DFT results

Br at the Σ3 (112)[1-10] symmetric tilt grain boundary in bcc Mo, substituting on the most compressed Mo site, one solute atom per 0.73 nm² | DFT-r2SCAN (remark: this method missed its lab check) | segregation energy from a substitutional site in bulk Mo (negative if bound) -0.11 eV